Task: estimate the DFT-r2SCAN result for VS (Cm).
Answer: mean distance between the vanadium site and the 5 closest atoms 2.354 angstrom